With DFT-PBEsol, we obtain for Cd₂Hg₂Se₃Te in R3m, no. 160 a shear modulus (Hill average) of 14.22 GPa, a Young's modulus (Hill average) of 38.84 GPa, an elastic constant C11 of 71.95 GPa, an elastic constant C12 of 38.83 GPa, an elastic constant C13 of 34.13 GPa and an elastic constant C33 of 76.99 GPa.

Calculations on SrCaBr₄ in P2/m, no. 10 with HSE06+D3 yield a volume of 36.0 Å³ per atom.

With PET-OMat-S (machine-learned potential), we obtain for ZrNb₂ in Fmmm, no. 69 a highest zone-centre vibration of the computed cell of 216.6 cm⁻¹.

With DFT-PBEsol, we obtain for CsKAl₂Pb₂ in P4mm, no. 99 (remark: without LO-TO splitting) a top optical phonon of 245 cm⁻¹.

With PET-OMAD-S (machine-learned potential), we obtain for TaMoIr2 in Cmmm a bulk modulus of 304 GPa.

Calculations on Sr₂ZnAl₇ in P4̄m2, no. 115 with DFT-PBEsol yield a density of 3.339 g/cm³, a mean distance to the nearest neighbour of 2.767 Å, a lattice constant a of 4.363 Å, a lattice constant c of 11.22 Å and a mean distance from the Zn site to its 4 nearest neighbours of 2.631 Å.

Calculations on AlB2-type TiB₂ with rSCAN yield an energy of formation of -1.13 eV per atom. Experimentally, it has a formation enthalpy of -328 kJ/mol, or -1.13 eV/atom (298 K, calorimetry).

Calculations on SrYAl₄ in F4̄3m, no. 216 ((110) plane strained biaxially by +1%, remaining dimensions unchanged) with DFT (LDA) yield a density of states within about 0.2 eV of the Fermi level of 0.571 states/eV per atom, an energy relative to the unstrained cell of 2.303 meV/atom and a mean in-plane stress, positive in tension of 1.673 GPa.

With HISS, we obtain for RaPbSe2 in R-3m a computed band gap of 2.33 eV.

With DFT-PBEsol, we obtain for Mg₂LiAlSe₄ in Cm, no. 8 a mean electron mass of 0.25 electron masses.

Calculations on CO2 in P43212 with HSE06@PBE yield a computed band gap of 9.02 eV.

Calculations on F in Cmce, no. 64 (external pressure of 3 GPa) with TPSS yield a computed smallest direct gap of 3.403 eV.

With MACE-MPA-0 (machine-learned potential), we obtain for MgIr2Al3 in P4/mmm an elastic constant C44 of 41.81 GPa, a Poisson's ratio (Hill average) of 0.300, a longitudinal speed of sound in a polycrystal of 4.734 km/s, a transverse speed of sound in a polycrystal of 2.531 km/s and an elastic Debye temperature of 338.4 K.

Calculations on chalcopyrite BeSiN₂ with evGW0@r2SCAN yield a computed band gap of 5.23 eV.

With PET-OMat-S (machine-learned potential), we obtain for In₂Ga₃As₃Bi₂ in R3m, no. 160 a lowest optical phonon at the zone centre (negative if imaginary) of 26.53 cm⁻¹.

With LAK, we obtain for LaScRhSi₂ in I4̄m2, no. 119 a computed band gap of 0.00 eV.

With DFT (r2SCAN), we obtain for BaO₂ in Cmcm, no. 63 a mean electronic relative permittivity of 2.933 and a long-wavelength refractive index (mean over directions) of 1.712. In the lab, BaO2 (I4/mmm) shows a refractive index of 1.85 (at 589 nm, greatest principal value).

Calculations on PdO₂ in P6₃mc, no. 186 ((0001) plane strained biaxially by +1.5%, remaining dimensions unchanged) with M06-SX yield a computed smallest direct gap of 3.380 eV.

With hybrid DFT (HSE06), we obtain for Ga2Al2As3Sb in C2 a lattice constant a of 12.96 Å, a lattice constant b of 5.802 Å, a lattice constant c of 5.802 Å, a density of 4.595 g/cm³, a mean distance to the nearest neighbour of 2.485 Å and a β of the conventional cell of 116.6 °.

With vdW-DF3-opt2, we obtain for Si₅CGe₄ in I4̄m2, no. 119 a density of states within about 0.2 eV of the Fermi level of 0.050 states/eV per atom.

With LAK, we obtain for KAgAlGaS₄ in I4̄, no. 82 (remark: doubtful: it includes the strain energy of another functional's geometry) an energy of formation of -1.02 eV per atom.

Calculations on PdAl in P213 with DFT (LDA) yield a volume of 13.9 Å³ per atom.

Calculations on Li2HgSiTe4 in I-42m with DFT (r2SCAN) yield a volume of 30.6 Å³ per atom.

With DFT (r2SCAN), we obtain for In₃GaAlSb₅ in Cm, no. 8 a volume of 32.6 Å³ per atom.